Within r2SCAN meta-GGA, an O atom (bonded to 1 In, 1 Ga and 2 Zn; 3.43 Å from the defect) at an O vacancy (charge 0; the missing O was bonded to 2 Ga and 1 Zn; nearest metals Ga at 2.3 Å, Zn at 2.7 Å, Ga at 3.1 Å, Ga at 3.2 Å and Zn at 3.5 Å) in InGaZnO4 (amorphous) (remark: not checked against measurements; a learned potential made the glass; includes a lasting rearrangement of the glass; with the core hole its sign may differ) is found to have a ΔE_B(O 1s, initial state) with respect to the pristine-film O average of 0.23 eV and a defect-induced initial-state shift in the O 1s binding energy of the same atom of 0.27 eV.

Within r2SCAN meta-GGA, an O atom (bonded to 4 In; 2.94 Å from the defect) at an O vacancy holding one H (charge +1; as H on metal; the missing O was bonded to 1 In and 2 Ga; nearest metals Ga at 1.7 Å, In at 2.2 Å, Ga at 2.4 Å, Ga at 2.7 Å and Ga at 3.5 Å) in amorphous In-Ga oxide (In:Ga = 3:1) (remark: not checked against measurements; a learned potential made the glass; without the cell's charged background, about 0.2 eV higher per unit of positive charge; with the core hole its sign may differ) is found to have a ΔE_B(O 1s, initial state) with respect to the pristine-film O average of 0.00 eV and a defect-induced initial-state shift in the O 1s binding energy of the same atom of 0.21 eV.

Within r2SCAN meta-GGA, an O atom (bonded to 1 In, 1 Ga and 1 Zn; 3.86 Å from the defect) at interstitial H (charge +1; as a hydroxyl; nearest metals Ga at 2.4 Å, Zn at 2.5 Å, Ga at 3.2 Å, In at 3.3 Å and In at 3.6 Å) in In-Ga-Zn oxide (amorphous, 1:1:2 metal atomic ratio) (remark: not checked against measurements; a learned potential made the glass; without the cell's charged background, about 0.2 eV higher per unit of positive charge; with the core hole its sign may differ) is found to have a ΔE_B(O 1s, initial state) with respect to the pristine-film O average of -0.12 eV and a defect-induced initial-state shift in the O 1s binding energy of the same atom of 0.10 eV.

Within r2SCAN meta-GGA, an O atom (bonded to 3 In and 1 Zn; to 3 In without the defect; 2.57 Å from the defect) at interstitial H (charge -1; as H on metal; nearest metals In at 1.8 Å, In at 2.0 Å, In at 2.9 Å, In at 2.9 Å and In at 3.0 Å) in amorphous indium zinc oxide with an atomic In:Zn ratio of 1:1 (remark: not checked against measurements; a learned potential made the glass; usually not the lowest form at this charge; without the cell's charged background, about 0.2 eV higher per unit of positive charge; with the core hole its sign may differ) is found to have a ΔE_B(O 1s, initial state) with respect to the pristine-film O average of -0.03 eV and a defect-induced initial-state shift in the O 1s binding energy of the same atom of -0.17 eV.

An O atom (bonded to 4 In; 2.37 Å from the defect) at an O vacancy holding one H (charge +1; as H on metal; the missing O was bonded to 2 In and 1 Zn; nearest metals In at 1.8 Å, Zn at 1.9 Å, In at 2.1 Å, In at 3.3 Å and Zn at 3.4 Å) in In-Ga-Zn oxide (amorphous, 3:1:1 metal atomic ratio) was studied in r2SCAN meta-GGA (remark: not checked against measurements; a learned potential made the glass; includes a lasting rearrangement of the glass; without the cell's charged background, about 0.2 eV higher per unit of positive charge; with the core hole its sign may differ), where its ΔE_B(O 1s, initial state) with respect to the pristine-film O average equals 0.30 eV and its defect-induced initial-state shift in the O 1s binding energy of the same atom equals 0.10 eV.

Within r2SCAN meta-GGA, an O atom (bonded to 1 Ga and 2 Zn; 2.68 Å from the defect) at interstitial H (charge -1; as H on metal; nearest metals Zn at 1.6 Å, Zn at 1.8 Å, Ga at 2.8 Å, Ga at 2.9 Å and Ga at 3.1 Å) in amorphous gallium zinc oxide with an atomic Ga:Zn ratio of 1:2 (remark: not checked against measurements; a learned potential made the glass; usually not the lowest form at this charge; without the cell's charged background, about 0.2 eV higher per unit of positive charge; with the core hole its sign may differ) is found to have a ΔE_B(O 1s, initial state) with respect to the pristine-film O average of -0.27 eV and a defect-induced initial-state shift in the O 1s binding energy of the same atom of -0.16 eV.

Within r2SCAN meta-GGA, an O atom (bonded to 1 In, 1 Ga and 1 Zn; 3.22 Å from the defect) at interstitial H (charge -1; as H on metal; nearest metals Ga at 1.6 Å, Ga at 2.4 Å, Ga at 2.7 Å, Ga at 2.8 Å and Zn at 3.4 Å) in In-Ga-Zn oxide (amorphous, 1:2:1 metal atomic ratio) (remark: not checked against measurements; a learned potential made the glass; usually not the lowest form at this charge; without the cell's charged background, about 0.2 eV higher per unit of positive charge; with the core hole its sign may differ) is found to have a ΔE_B(O 1s, initial state) with respect to the pristine-film O average of -0.23 eV and a defect-induced initial-state shift in the O 1s binding energy of the same atom of 0.06 eV.

An O atom (bonded to 3 Ga; 3.39 Å from the defect) at interstitial H (charge -1; as a hydroxyl; nearest metals Zn at 2.2 Å, Ga at 2.5 Å, Ga at 2.7 Å, In at 2.8 Å and Ga at 3.0 Å) in In-Ga-Zn oxide (amorphous, 1:3:2 metal atomic ratio) was studied in r2SCAN meta-GGA (remark: not checked against measurements; a learned potential made the glass; it may ionize in a larger cell; metals trap two of the electrons, and in HSE06 such forms are almost never as stable as charge +1; includes a lasting rearrangement of the glass; without the cell's charged background, about 0.2 eV higher per unit of positive charge; with the core hole its sign may differ), where its ΔE_B(O 1s, initial state) with respect to the pristine-film O average equals 0.42 eV and its defect-induced initial-state shift in the O 1s binding energy of the same atom equals -0.09 eV.

An O atom (bonded to 1 In and 2 Ga; to 2 In and 2 Ga without the defect; 3.56 Å from the defect) at an O vacancy holding two H (charge 0; as two H on metals; the missing O was bonded to 3 In and 1 Ga; nearest metals In at 2.2 Å, In at 2.2 Å, In at 2.2 Å, Ga at 2.3 Å and In at 3.1 Å) in In-Ga-Zn oxide (amorphous, 4:1:1 metal atomic ratio) was studied in r2SCAN meta-GGA (remark: not checked against measurements; a learned potential made the glass; with the core hole its sign may differ), where its ΔE_B(O 1s, initial state) with respect to the pristine-film O average equals 0.08 eV and its defect-induced initial-state shift in the O 1s binding energy of the same atom equals -0.34 eV.

Within r2SCAN meta-GGA, an O atom (bonded to 1 In and 3 Zn; to 1 In and 4 Zn without the defect; 3.22 Å from the defect) at an O vacancy (charge +2; the missing O was bonded to 2 In and 2 Zn; nearest metals In at 1.6 Å, Zn at 2.8 Å, In at 2.8 Å, Zn at 3.2 Å and Zn at 3.2 Å) in amorphous indium zinc oxide with an atomic In:Zn ratio of 1:3 (remark: not checked against measurements; a learned potential made the glass; includes a lasting rearrangement of the glass; without the cell's charged background, about 0.2 eV higher per unit of positive charge; with the core hole its sign may differ) is found to have a ΔE_B(O 1s, initial state) with respect to the pristine-film O average of 0.30 eV and a defect-induced initial-state shift in the O 1s binding energy of the same atom of 0.18 eV.

Within r2SCAN meta-GGA, an O atom (bonded to 1 In and 2 Ga; 3.58 Å from the defect) at interstitial H (charge -1; as H on metal; nearest metals Ga at 1.7 Å, In at 2.0 Å, Ga at 2.7 Å, In at 3.3 Å and In at 3.3 Å) in amorphous In-Ga oxide (In:Ga = 1:1) (remark: not checked against measurements; a learned potential made the glass; usually not the lowest form at this charge; without the cell's charged background, about 0.2 eV higher per unit of positive charge; with the core hole its sign may differ) is found to have a ΔE_B(O 1s, initial state) with respect to the pristine-film O average of -0.42 eV and a defect-induced initial-state shift in the O 1s binding energy of the same atom of -0.37 eV.

An O atom (bonded to 2 In and 1 Ga; 2.83 Å from the defect) at an O vacancy (charge 0; the missing O was bonded to 1 In, 1 Ga and 2 Zn; nearest metals In at 1.4 Å, Zn at 1.8 Å, Zn at 2.6 Å, Ga at 3.0 Å and Ga at 3.6 Å) in In-Ga-Zn oxide (amorphous, 3:1:2 metal atomic ratio) was studied in r2SCAN meta-GGA (remark: not checked against measurements; a learned potential made the glass; with the core hole its sign may differ), where its ΔE_B(O 1s, initial state) with respect to the pristine-film O average equals -0.35 eV and its defect-induced initial-state shift in the O 1s binding energy of the same atom equals 0.03 eV.